Computed values

Crystal; Case; Method; Remark; Result
amorphous HfO2 with 6.7 OH per nm², carrying the product of Mo(cht)(CO)3 → Mo(cht)(CO)2* + CO; H2 adsorbed, 1.19 nm² cell; HSE06-D3(BJ)//r²SCAN+rVV10; "not checked against measurements; one patch of a glass that a learned potential made; the precursor's own reaction is doubtful; the reference surface relaxed to a lower form"; non-dissociative adsorption energy (negative if bound) -0.13 eV
TiN(100) (clean surface); "reaction [CH3O3S]* + Ru(tmm)(CO)3 → [CH3O3S]Ru(tmm)(CO)2* + CO (Ru(tmm)(CO)3 = tricarbonyl(trimethylenemethane)ruthenium) at a full inhibitor layer of methanesulfonic acid (bound by MeSO3H → CH3SO3* + ½ H2; 5.6 per nm²), less one molecule per cell,, surface cell area 1.78 nm², p = 10 Pa"; transition-state theory on rev-vdW-DF2//r²SCAN+rVV10; "not checked against measurements; from a constrained structure, not a true saddle; its electronic state is in doubt; with estimated vibrations"; "Arrhenius activation energy for reaction from the adsorbed state (250 °C) 1.98 eV; common logarithm of the forward reaction rate coefficient (per second, from the adsorbed state) at 250 °C -7.7; base-10 logarithm of the reverse rate coefficient in s⁻¹ at 250 °C 2.5; log10 of the probability of reaction per gas-surface collision at 250 °C -20.0"
a-Si3N4 with 4.3 NH2/nm² and 4.3 NH/nm²; "bis(cyclopentadienyl)dihydridomolybdenum adsorbed on a full inhibitor layer of acetic acid (bound by AcOH + NH2* → C2H3O2* + NH3; 4.3 per nm²), less one molecule per cell,, slab cell with a surface area of 1.16 nm²"; transition-state theory on rev-vdW-DF2//r²SCAN+rVV10; "not checked against measurements; one patch of a glass that a learned potential made; the slab has a lower form; with estimated vibrations"; "kB T² d ln k_des/dT for molecular desorption at 250 °C 0.65 eV; 150 °C rate constant for desorption as the intact molecule, as log10(k/s⁻¹) 9.3; 250 °C rate constant for desorption as the intact molecule, as log10(k/s⁻¹) 10.8; 350 °C rate constant for desorption as the intact molecule, as log10(k/s⁻¹) 11.8"
amorphous Al2O3 with 7.2 OH per nm²; "reaction [C6H5N]H* + MoO2(acac)2 → [C6H5N]MoO2(acac)* + Hacac (MoO2(acac)2 = bis(acetylacetonato)dioxomolybdenum) at a full inhibitor layer of aniline (bound by aniline + OH* → C6H6N* + H2O; 4.5 per nm²), 1.11 nm² cell, gas at 10 Pa"; transition-state theory on r²SCAN+rVV10; "not checked against measurements; crowded by its periodic images; from a constrained structure, not a true saddle; one patch of a glass that a learned potential made; the final products' energy is unknown; the slab has a lower form; with estimated vibrations"; "log10(r_net / s⁻¹) per site at 150 °C, competing reactions neglected -51.2; log10(r_net / s⁻¹) per site at 250 °C, competing reactions neglected -42.3; log10(r_net / s⁻¹) per site at 350 °C, competing reactions neglected -36.2"
amorphous MoO3 with 4.1 OH per nm² (a model of molybdenum's native oxide); "reaction O-H* + HfCl4 → O-HfCl3* + HCl at a full inhibitor layer of ethanol (bound by EtOH + OH* → C2H5O* + H2O; 3.4 per nm²), 1.46 nm² cell, gas at 10 Pa"; transition-state theory on HSE06-D3(BJ)//r²SCAN+rVV10; "not checked against measurements; from a constrained structure, not a true saddle; one patch of a glass that a learned potential made; with estimated vibrations"; common logarithm of the forward reaction rate coefficient (per second, from the adsorbed state) at 250 °C 1.3
uncovered cubic TaN(100) in a distorted form; inhibitor layer of aniline (bound by aniline → C6H6N* + ½ H2), slab cell with a surface area of 1.54 nm²; rev-vdW-DF2//r²SCAN+rVV10; "r2SCAN+rVV10 missed its lab check on layers' densities and losses; its electronic state is in doubt"; maximum coverage before sites run out or added molecules gain over 1.3 eV less than the first 3.9 molecules per nm²
bare tungsten(110); "reaction SiH3(NiPr2) → SiH2(NiPr2)* + H* (SiH3(NiPr2) = (diisopropylamino)silane) at a full inhibitor layer of butanethiol (bound by BuSH → C4H9S* + ½ H2; 6.1 per nm²), surface cell area 1.48 nm², p = 10 Pa"; transition-state theory on r²SCAN+rVV10; "not checked against measurements; from a constrained structure, not a true saddle; the final products' energy is unknown; with estimated vibrations"; "log10(r_net / s⁻¹) per site at 150 °C, competing reactions neglected -65.8; log10(r_net / s⁻¹) per site at 250 °C, competing reactions neglected -53.6; log10(r_net / s⁻¹) per site at 350 °C, competing reactions neglected -45.2"
bare copper(111); "reaction HfCl4 → HfCl3* + Cl* at a full inhibitor layer of 1-hexene (bound by BuCHCH2 → C6H11* + ½ H2; 2.7 per nm²), less one molecule per cell,, surface cell area 1.48 nm², p = 10 Pa"; transition-state theory on optB88-vdW//r²SCAN+rVV10; "not checked against measurements; the inhibitors move aside, over an unknown barrier; the product can fall back, so it assumes a further step that takes 1 s; with estimated vibrations"; "log10(r_net / s⁻¹) per site at 150 °C, competing reactions neglected -2.3; log10(r_net / s⁻¹) per site at 250 °C, competing reactions neglected -2.4; log10(r_net / s⁻¹) per site at 350 °C, competing reactions neglected -3.8"